We ran HSE06 on a chromium atom occupying an aluminum lattice site (CrAl) in w-aluminum nitride (charge 0, spin 3/2, about Cs symmetry, nucleus: Al with 4 N at 1.88 to 1.90 Å, 3.03 Å from the atom with the most spin, mean of 2 alike) (remark: the isotropic part lacks core polarization) and found that its isotropic component of the aluminum-27 hyperfine interaction is 3.76 MHz and its ²⁷Al dipolar hyperfine coupling b (A$_{∥}$ = a$_{iso}$ + 2b) is 0.79 MHz.
When the complex formed by a hafnium atom occupying an aluminum lattice site and a silicon atom occupying an aluminum lattice site (HfAl–SiAl) in theta-alumina (charge -1, spin 1/2, on the Al site with 4 O at a mean 1.77 Å and the Al site with 6 O at a mean 1.93 Å, about Cs symmetry, nucleus: Al with 4 O at 1.76 to 1.81 Å, 2.98 Å from the atom with the most spin, mean of 2 alike) is calculated with HSE06 (remark: the isotropic part lacks core polarization), the isotropic component of the aluminum-27 hyperfine interaction is 65.3 MHz and the ²⁷Al dipolar hyperfine coupling b (A$_{∥}$ = a$_{iso}$ + 2b) is 11.3 MHz.